Computed values

r²SCAN+rVV10 gives cubic CdPo [F-43m] a net magnetization of 0.00 Bohr magnetons per atom.
r2SCAN meta-GGA predicts that cubic cesium potassium lead fluoride Cs2KPbF6 [Fm-3m] has a net magnetization of 0.00 Bohr magnetons per atom.
DFT (PBE) gives orthorhombic CaNH [Pnma] a net magnetization of 0.00 Bohr magnetons per atom.
r2SCAN meta-GGA predicts that cubic cadmium hafnium fluoride CdHfF6 [Fm-3m] has a net magnetization of 0.00 Bohr magnetons per atom.